DFT results

Calculations on a freestanding Hf₀.₅Zr₀.₅O₂ membrane with (011) faces and 8 cation layers, derived from the polar oIII polymorph (Pca2_1) (c as the polar axis, Hf layers alternating with Zr layers, each surface carrying 5 adsorbed H₂O per 37 Å²) with one-shot HSE06 on r2SCAN+rVV10 orbitals and geometries (remark: the same calculation in r2SCAN+rVV10 missed its lab check; includes the effect of the field from its faces' net charge; the bare film is only metastable) yield an integral adsorption energy per H₂O, starting from the uncovered film (negative for exothermic uptake) of -0.964 eV.
With r2SCAN on r2SCAN+rVV10 geometries, we obtain for a freestanding ZrO₂ membrane with (101) faces and 8 cation layers, derived from the polar oIII polymorph (Pca2_1) (slab at +3% equibiaxial strain, polar axis along [001], coverage of 1 OH⁻ (positive face) and 1 H⁺ (negative face) per 39 Å²) (remark: not checked against measurements; the bare film is only metastable) a ΔE per surface charge pair added by H₂O uptake, vs. the bare slab (negative if favorable) of -2.317 eV.